Calculated properties

ZrCoAs (F-43m), +2.4% biaxial strain in the (001) plane, other dimensions held by HSE06 hybrid DFT → lowest Γ-point phonon frequency excluding acoustic modes (imaginary reported as negative) 200.9 1/cm
Mg4S5Zn (#160) by r2SCAN meta-GGA → lowest Γ-point phonon frequency excluding acoustic modes (imaginary reported as negative) 47.41 1/cm, direction-averaged optical dielectric constant 4.068, directionally averaged long-wavelength refractive index 2.017, birefringence (n_e − n_o) -0.024
Y2ZnIn (P4/mmm), +1.2% uniaxial strain along [001] by HISS → lowest Γ-point phonon frequency excluding acoustic modes (imaginary reported as negative) 105.7 1/cm
Al3BInSb5 (#44) by r2SCAN meta-GGA → lowest Γ-point phonon frequency excluding acoustic modes (imaginary reported as negative) 38.68 1/cm